{"compound": "Sn6Mn6Mg", "space_group": "P6/mmm, #191", "system": "antiferromagnetic order between adjacent (0001) planes", "method": "DFT-r2SCAN", "net magnetic moment μ [μ_B/atom]": 0.0}
{"compound": "GaIn2NAs2", "space_group": "P3m1, #156", "method": "PET-OMat-S (machine-learned potential)", "atomic volume [A^3/atom]": 23}
{"compound": "Sn2Si3", "space_group": "Cm", "method": "DFT-PBE", "computed direct band gap [eV]": 0.332}
{"compound": "TiNbPb2O6", "space_group": "R3m, #160", "method": "SevenNet-l3i5 (machine-learned potential)", "remark": "without LO-TO splitting", "maximum zone-center phonon frequency (no LO-TO splitting) [1/cm]": 681}
{"compound": "magnesium fluoride", "space_group": "P42/mnm, #136", "system": "with the lattice vectors of MnF2", "method": "PET-OMat-S (machine-learned potential)", "bulk modulus B [GPa]": 30, "measured": "unstrained MgF2 (rutile, P42/mnm): bulk modulus = 99.6 GPa (isothermal, converted from adiabatic, ultrasonic)"}
{"compound": "Mg2GeSiO6", "space_group": "Cc, #9", "system": "shear strain of +4.5% between the [100] and [010] directions", "method": "PBE+D3(BJ)", "hole conductivity effective mass (directional harmonic mean) [m_e]": 3.917}
{"compound": "Zn3SeTe2", "space_group": "I-4m2, #119", "method": "PBEsol+D3", "elastic constant C33 [GPa]": 77.67, "elastic constant C44 [GPa]": 34.38, "Voigt-Reuss-Hill Poisson ratio ν_VRH": 0.314, "polycrystalline P-wave velocity [km s⁻¹]": 3.997, "isotropic aggregate VS [km s⁻¹]": 2.083, "elastic Debye temperature θD [K]": 236.6}
{"compound": "ordered In0.5Ga0.5Te", "space_group": "P63mc, #186", "method": "PBE+D3(BJ)", "elastic constant C44 [GPa]": 9.75}